At the rev-vdW-DF2 level, monolayer GaTe in the GaSe structure on polar monolayer α-In2Se3 (1×1 on 1×1 cells, the polar layer strained to fit, the polar layer's dipole towards GaSe-type GaTe, which lies on its fourfold side) (remark: not checked against measurements) shows a conduction band edge of GaSe-type GaTe relative to the vacuum below the polar layer of -5.429 eV.